ZnO(110) surface (space group P42/mnm), 5.9 Å film
functional: r2SCAN+D3(BJ)
E_surf: 1.2 J m⁻²

NiW (space group P4/mmm), (110) surface, 11.2 Å film
functional: DFT (r2SCAN)
E_surf: 3.0 J m⁻²

GaSb (space group I-4m2), (100) surface, 13.9 Å film
functional: DFT (PBE)
E_surf: 0.3 J m⁻²

NiCo2SiGe(11-20) surface (space group P-6m2), 3.8 Å film
functional: DFT (PBE)
E_surf: 1.5 J m⁻²

Au3Cd2(001) surface (space group C2/m), 9.5 Å film
functional: PET-OMat-S (machine-learned potential)
E_surf: 0.6 J m⁻²

BeNi(110) surface (space group Pm-3m), 5.5 Å film
functional: DFT (r2SCAN)
E_surf: 2.5 J m⁻²

GeSc2SeTe3(010) surface (space group Imm2), 8.7 Å film
functional: DFT (PBEsol)
E_surf: 0.4 J m⁻²

fluorite-type PtAl2 (space group Fm-3m), (110) surface, 10.5 Å film
functional: PW91
remark: doubtful: it includes the strain energy of another functional's geometry
E_surf: 1.3 J m⁻²